[transition-state theory on r2SCAN+rVV10] hydroxylated wz-ZnO(0001) slab with a bridging OH surface density of 5.6 nm⁻², bis(ethylcyclopentadienyl)ruthenium adsorbed on a full inhibitor layer of aniline (bound by aniline + OH* → C6H6N* + H2O; 4.9 per nm²), A = 1.44 nm² per cell (remark: not checked against measurements; the polar slab has an unscreened field; with estimated vibrations): Arrhenius activation energy of molecular desorption (250 °C) = 0.67 eV, log10 of the prefactor of molecular desorption in s⁻¹ (250 °C) = 18.2, log10 of the rate constant of molecular desorption in s⁻¹ (150 °C) = 10.3, log10 of the rate constant of molecular desorption in s⁻¹ (250 °C) = 11.8, log10 of the rate constant of molecular desorption in s⁻¹ (350 °C) = 12.8
[transition-state theory on optB88-vdW//r2SCAN+rVV10] bare W(110), Si2Cl6 adsorbed on a full inhibitor layer of aniline (bound by aniline → C6H6N* + ½ H2; 2.7 per nm²), less one molecule per cell,, 1.48 nm² cell (remark: not checked against measurements; with estimated vibrations): Arrhenius activation energy of molecular desorption (400 °C) = 0.76 eV, log10 of the rate constant of molecular desorption in s⁻¹ (250 °C) = 9.5, log10 of the rate constant of molecular desorption in s⁻¹ (400 °C) = 11.2, log10 of the rate constant of molecular desorption in s⁻¹ (550 °C) = 12.2
[transition-state theory on rev-vdW-DF2//r2SCAN+rVV10] hydroxyl-covered hexagonal La2O3(0001) (OH coverage 10.0 nm⁻²), tricarbonyl(trimethylenemethane)ruthenium adsorbed on a full inhibitor layer of aniline (bound by aniline + OH* → C6H6N* + H2O; 3.3 per nm²), A = 1.20 nm² per cell (remark: not checked against measurements; the slab has a lower form; the surface has many forms, and lower ones may exist; with estimated vibrations): Arrhenius activation energy of molecular desorption (250 °C) = 0.52 eV, log10 of the rate constant of molecular desorption in s⁻¹ (150 °C) = 11.4, log10 of the rate constant of molecular desorption in s⁻¹ (250 °C) = 12.6
[transition-state theory on optB88-vdW//r2SCAN+rVV10] amorphous SiO2 with 4.1×10¹⁴ OH/cm², bis(hexafluoroacetylacetonato)copper adsorbed, A = 2.90 nm² per cell (remark: not checked against measurements; one patch of a glass that a learned potential made; the slab has a lower form): Arrhenius activation energy of molecular desorption (250 °C) = 1.49 eV, log10 of the rate constant of molecular desorption in s⁻¹ (150 °C) = 0.9, log10 of the rate constant of molecular desorption in s⁻¹ (250 °C) = 4.3, log10 of the rate constant of molecular desorption in s⁻¹ (350 °C) = 6.6, log10 of the rate constant of molecular desorption in s⁻¹ (450 °C) = 8.2
[transition-state theory on r2SCAN+rVV10] clean ruthenium (10-10) surface, HfCl4 adsorbed on a full inhibitor layer of (dimethylamino)trimethylsilane (bound by SiMe3(NMe2) → SiC5H14N* + ½ H2; 2.2 per nm²), A = 0.92 nm² per cell (remark: not checked against measurements; it binds more strongly between the inhibitors; r2SCAN+rVV10's magnetism here may be an artefact; with estimated vibrations): Arrhenius activation energy of molecular desorption (250 °C) = 0.88 eV, log10 of the prefactor of molecular desorption in s⁻¹ (250 °C) = 17.9, log10 of the rate constant of molecular desorption in s⁻¹ (150 °C) = 7.4, log10 of the rate constant of molecular desorption in s⁻¹ (250 °C) = 9.4, log10 of the rate constant of molecular desorption in s⁻¹ (350 °C) = 10.7
[transition-state theory on HSE06-D3(BJ)//r2SCAN+rVV10] native oxide of molybdenum, modeled as amorphous MoO3 with 4.1 OH per nm², H2O adsorbed on a full inhibitor layer of acetic acid (bound by AcOH + OH* → C2H3O2* + H2O; 4.1 per nm²), A = 1.46 nm² per cell (remark: r2SCAN+rVV10 missed its lab check on layers' densities and losses; one patch of a glass that a learned potential made): Arrhenius activation energy of molecular desorption (250 °C) = 0.27 eV, log10 of the rate constant of molecular desorption in s⁻¹ (150 °C) = 11.8, log10 of the rate constant of molecular desorption in s⁻¹ (250 °C) = 12.4, log10 of the rate constant of molecular desorption in s⁻¹ (350 °C) = 12.8, log10 of the rate constant of molecular desorption in s⁻¹ (450 °C) = 13.1
[transition-state theory on optB88-vdW//r2SCAN+rVV10] clean molybdenum (110) surface, MoCl5 adsorbed on a full inhibitor layer of (dimethylamino)dimethyl(3,3,3-trifluoropropyl)silane (bound by SiMe2(C2H4CF3)(NMe2) → SiC7H15NF3* + ½ H2; 2.0 per nm²), A = 1.54 nm² per cell (remark: not checked against measurements; the adsorbed precursor is ionized, so this holds only at about one per cell; with estimated vibrations): Arrhenius activation energy of molecular desorption (400 °C) = 1.85 eV, log10 of the rate constant of molecular desorption in s⁻¹ (250 °C) = -1.1, log10 of the rate constant of molecular desorption in s⁻¹ (400 °C) = 3.0, log10 of the rate constant of molecular desorption in s⁻¹ (550 °C) = 5.5
[transition-state theory on optB88-vdW//r2SCAN+rVV10] clean copper (110) surface, MoCl5 adsorbed on a full inhibitor layer of (dimethylamino)trimethylsilane (bound by SiMe3(NMe2) → SiC5H14N* + ½ H2; 1.9 per nm²), less one molecule per cell,, A = 1.08 nm² per cell (remark: not checked against measurements; the inhibitors move aside, over an unknown barrier; with estimated vibrations): Arrhenius activation energy of molecular desorption (400 °C) = 4.02 eV, log10 of the rate constant of molecular desorption in s⁻¹ (250 °C) = -20.5, log10 of the rate constant of molecular desorption in s⁻¹ (400 °C) = -11.8, log10 of the rate constant of molecular desorption in s⁻¹ (550 °C) = -6.3
[transition-state theory on r2SCAN+rVV10] unpassivated a-Al2O3 slab without adsorbates, tricarbonyl(trimethylenemethane)ruthenium adsorbed, A = 1.11 nm² per cell (remark: one patch of a glass that a learned potential made; the adsorbed molecule has a nearly broken bond): Arrhenius activation energy of molecular desorption (250 °C) = 1.30 eV, log10 of the prefactor of molecular desorption in s⁻¹ (250 °C) = 18.1, log10 of the rate constant of molecular desorption in s⁻¹ (150 °C) = 2.7, log10 of the rate constant of molecular desorption in s⁻¹ (250 °C) = 5.7, log10 of the rate constant of molecular desorption in s⁻¹ (350 °C) = 7.6, log10 of the rate constant of molecular desorption in s⁻¹ (450 °C) = 9.1
[transition-state theory on r2SCAN+rVV10] amorphous Si3N4 with 4.3 NH2 and 4.3 NH per nm², tricarbonyl(trimethylenemethane)ruthenium adsorbed on a full inhibitor layer of pinacolborane (bound by HBpin + H* → BC6H12O2* + H2; 1.7 per nm²), less one molecule per cell,, 1.16 nm² cell (remark: not checked against measurements; one patch of a glass that a learned potential made; the slab has a lower form; with estimated vibrations): Arrhenius activation energy of molecular desorption (250 °C) = 0.68 eV, log10 of the prefactor of molecular desorption in s⁻¹ (250 °C) = 17.6, log10 of the rate constant of molecular desorption in s⁻¹ (150 °C) = 9.4, log10 of the rate constant of molecular desorption in s⁻¹ (250 °C) = 11.0, log10 of the rate constant of molecular desorption in s⁻¹ (350 °C) = 12.1
[transition-state theory on ωB97M-V//r2SCAN+rVV10] F-terminated amorphous HfO2 (6.7 F nm⁻²), MoO2Cl2 adsorbed on a full inhibitor layer of butanethiol (bound by BuSH + F* → C4H9S* + HF; 4.2 per nm²), less one molecule per cell,, A = 1.19 nm² per cell (remark: not checked against measurements; one patch of a glass that a learned potential made; the slab has a lower form; with estimated vibrations): Arrhenius activation energy of molecular desorption (400 °C) = 1.00 eV, log10 of the rate constant of molecular desorption in s⁻¹ (250 °C) = 8.3, log10 of the rate constant of molecular desorption in s⁻¹ (400 °C) = 10.5, log10 of the rate constant of molecular desorption in s⁻¹ (550 °C) = 11.9
[transition-state theory on r2SCAN+rVV10] TiN(100) (clean surface), Co(CO)3(NO) adsorbed, A = 1.16 nm² per cell (remark: not checked against measurements; its electronic state is in doubt; the adsorbed molecule has a nearly broken bond): Arrhenius activation energy of molecular desorption (250 °C) = 2.63 eV, log10 of the prefactor of molecular desorption in s⁻¹ (250 °C) = 20.1, log10 of the rate constant of molecular desorption in s⁻¹ (150 °C) = -11.2, log10 of the rate constant of molecular desorption in s⁻¹ (250 °C) = -5.2, log10 of the rate constant of molecular desorption in s⁻¹ (350 °C) = -1.1, log10 of the rate constant of molecular desorption in s⁻¹ (450 °C) = 1.8
[transition-state theory on HSE06-D3(BJ)//r2SCAN+rVV10] hydroxylated ZrO2(-111) in the monoclinic phase, with 4.5 bridging OH/nm², tricarbonyl(trimethylenemethane)ruthenium adsorbed on a full inhibitor layer of ethanol (bound by EtOH + OH* → C2H5O* + H2O; 4.5 per nm²), A = 1.33 nm² per cell (remark: not checked against measurements; with estimated vibrations): Arrhenius activation energy of molecular desorption (250 °C) = 0.53 eV, log10 of the rate constant of molecular desorption in s⁻¹ (150 °C) = 11.5, log10 of the rate constant of molecular desorption in s⁻¹ (250 °C) = 12.7
[transition-state theory on r2SCAN+rVV10] silicon (100) surface, 2×1 dimer reconstruction, with one chlorine atom on each dimer atom, tetrakis(ethylmethylamido)hafnium adsorbed, A = 1.18 nm² per cell (remark: not checked against measurements; an electron probably moves on adsorption; crowded by its periodic images): Arrhenius activation energy of molecular desorption (250 °C) = 0.66 eV, log10 of the prefactor of molecular desorption in s⁻¹ (250 °C) = 19.3, log10 of the rate constant of molecular desorption in s⁻¹ (150 °C) = 11.4, log10 of the rate constant of molecular desorption in s⁻¹ (250 °C) = 12.9
[transition-state theory on optB88-vdW//r2SCAN+rVV10] amorphous WO3 with 4.1 OH per nm² (a model of tungsten's native oxide), carrying the product of O-H* + MoOF4 → O-MoOF3* + HF, H2 adsorbed, 1.46 nm² cell (remark: not checked against measurements; one patch of a glass that a learned potential made; the precursor's own reaction is doubtful): Arrhenius activation energy of molecular desorption (250 °C) = 0.09 eV, log10 of the rate constant of molecular desorption in s⁻¹ (150 °C) = 11.3, log10 of the rate constant of molecular desorption in s⁻¹ (250 °C) = 11.5, log10 of the rate constant of molecular desorption in s⁻¹ (350 °C) = 11.6, log10 of the rate constant of molecular desorption in s⁻¹ (450 °C) = 11.7
[transition-state theory on optB88-vdW//r2SCAN+rVV10] disordered RuO2 layer on Ru(0001), with 3.8 OH per nm² (a model of ruthenium's native oxide), tetrakis(dimethylamido)hafnium adsorbed on a full inhibitor layer of butanethiol (bound by BuSH + OH* → C4H9S* + H2O; 3.8 per nm²), less one molecule per cell,, 1.57 nm² cell (remark: not checked against measurements; its electronic state is in doubt; one patch of a glass that a learned potential made; the reference layer relaxed to a lower form; with estimated vibrations): Arrhenius activation energy of molecular desorption (250 °C) = 1.32 eV, log10 of the rate constant of molecular desorption in s⁻¹ (150 °C) = 3.3, log10 of the rate constant of molecular desorption in s⁻¹ (250 °C) = 6.4, log10 of the rate constant of molecular desorption in s⁻¹ (350 °C) = 8.4